DFT results

PBEsol run on InGaB6N4P4 (Cm) (remark: doubtful: the cell and its end members may not have kept one structure) finished: energy of mixing from GaB3N2P2 and InB3N2P2 in the Cm structure = 13.45 meV/atom